Simulation summary

[rev-vdW-DF2] ZrGeTe (space group P4/nmm): E_form = -0.83 eV atom⁻¹
[DFT-r2SCAN] ferrous selenide (space group P4/nmm): E_form = -0.41 eV atom⁻¹ [observed: formation enthalpy -75.3 kJ/mol (298 K)]
[r2SCAN+D4] PNF2 (space group Cmc21): E_form = -1.95 eV atom⁻¹
[r2SCAN+rVV10] SnTa2O6 (space group P-31m): E_form = -2.68 eV atom⁻¹
[DFT-r2SCAN] germylrubidium (space group P21/m): E_form = -0.19 eV atom⁻¹
[DFT-r2SCAN] tantalum dioxychloride (space group Cmcm): E_form = -2.64 eV atom⁻¹
[DFT-r2SCAN] Nb3GeC (space group Cmcm): E_form = -0.64 eV atom⁻¹
[DFT-PBEsol] Na2Pt2B (space group P4/mbm): E_form = -0.33 eV atom⁻¹
[DFT-r2SCAN] SrRh3B2 (space group P6/mmm): E_form = -0.61 eV atom⁻¹
[DFT-r2SCAN] AuYbSi (space group Imm2): E_form = -0.81 eV atom⁻¹
[DFT-r2SCAN] Zr2SeS2 (space group C2/m): E_form = -1.73 eV atom⁻¹
[DFT-r2SCAN] Pt2Sc5 (space group Ibam): E_form = -0.87 eV atom⁻¹
[DFT-HSE06] InTiNbO6 (space group P42nm): E_form = -2.57 eV atom⁻¹
[DFT-r2SCAN] GeSi2O6 (space group P42/mnm): E_form = -2.51 eV atom⁻¹
[r2SCAN+rVV10] KNa2AlF6 (space group Fm-3m): E_form = -3.25 eV atom⁻¹
[DFT-PBEsol] BaRhH3 (space group Pm-3m): E_form = -0.52 eV atom⁻¹
[optB86b-vdW] Rb3BrF (space group P3m1): E_form = -1.77 eV atom⁻¹
[DFT-r2SCAN] BeLiN (space group P21/c): E_form = -0.89 eV atom⁻¹
[vdW-DF-cx] CsGe2I5 (space group Cmm2): E_form = -0.63 eV atom⁻¹
[DFT-PBE] strontium hafnate (space group Cmcm): E_form = -3.23 eV atom⁻¹ [observed: SrHfO3 (monoclinic): formation enthalpy -1827 kJ/mol, or -3.787 eV/atom]
[r2SCAN+D4] SbOBr (space group C2/m): E_form = -1.11 eV atom⁻¹
[r2SCAN+rVV10] P4O7S (space group Cm): E_form = -1.68 eV atom⁻¹
[r2SCAN+rVV10] LaI5 (space group P21212): E_form = -1.16 eV atom⁻¹
[r2SCAN+rVV10] sodium cyanide (space group Imm2): E_form = -0.30 eV atom⁻¹ [observed: NaCN (Fm-3m): formation enthalpy -87.5 kJ/mol (298 K)]